First-principles data

[r2SCAN] intermetallic Mg2Zr2Ag in I4/mmm: density = 5.33 g cm⁻³, energy above the lowest-energy combination of other phases = 2 meV per atom, cohesive energy = 3.63 eV atom⁻¹, density of states at the Fermi level = 0.64 per eV per atom
[the study of a defect (r2SCAN+rVV10, against HSE06's band edges)] indium telluride (In7Te10) in R32, phosphorus substituting for tellurium (PTe): defect formation energy (DFE) with E_F at the center of the band gap, under defect-favoring growth conditions = 1.13 eV
[DD-r2SCANH with spin-orbit coupling] Sc2TeS2 in Immm: calculated electronic band gap = 1.55 eV
[r2SCAN+U] titanium vanadium oxide (TiV2O4) in P-1, (11-2)-oriented surface, on: cation: adsorption energy for H2O bound to a cationic metal or metalloid centre = -0.79 eV, adsorption energy for NH3 bound to a cationic metal or metalloid centre = -0.87 eV, cation-site adsorption energy of H2O relative to that of NH3 = 0.08 eV